Calculated properties

Crystal  System  Theory  Result
zinc blende Zn0.67Mg0.33O doped with Al on 8.33% of cation sites, charge-compensated by cation vacancies on 4.17% of cation sites  zero pressure, one Zn26Mg16Al4O48 SQS  r2SCAN+rVV10  mean Bader net atomic charge on zinc 1.27 e; mean Bader net atomic charge on magnesium 1.73 e; mean Bader net atomic charge on aluminum 2.56 e; mean Bader net atomic charge on oxygen -1.48 e
rock salt ZnO with Ga on 8.33% of the cation sites and compensating vacancies on 4.17% of the cation sites  stress-free, one quasi-random Zn42Ga4O48 cell  r2SCAN+rVV10  mean Bader net atomic charge on zinc 1.34 e; mean Bader net atomic charge on gallium 1.97 e; mean Bader net atomic charge on oxygen -1.33 e